Calculations on Cu3Au-type HfIr3 with HSE06 yield a theoretical VBM–CBM gap of 0.00 eV.

Calculations on C4H12Ag2N4O8Pt (P21/c) (at a pressure of 0.5 GPa) with HSE06+D3 yield a theoretical VBM–CBM gap of 2.94 eV.

Calculations on Sr2YO3 (P-3m1) (P-3m1 order with 33% unlike pairs) with WC yield a theoretical VBM–CBM gap of 0.00 eV.

When unstrained SiO2 (phase not stated) is measured, the band gap is 9.0 eV (300 K). Calculations on SiO2 (P6322) (-2% uniaxial strain parallel to [1-100]) with TM yield a theoretical VBM–CBM gap of 5.47 eV.

Calculations on the lanthanum nickel platinum oxide La4Ni3PtO10 (P-1) (biaxially strained by -2% in the (001) plane) with HSEsol yield a theoretical VBM–CBM gap of 2.73 eV.

With GW (G0W0 from PBEsol), we obtain for the lithium tantalum bismuth oxide Li6TaBiO8 (Fmm2) (-1% uniaxial strain parallel to [010]) a theoretical VBM–CBM gap of 4.31 eV.

With DD-RSH-CAM, we obtain for CO2-III (Cmce) a theoretical VBM–CBM gap of 12.44 eV.

With PBEsol, we obtain for the bismuth gallium chloride BiGaCl6 (R-3) a theoretical VBM–CBM gap of 2.46 eV.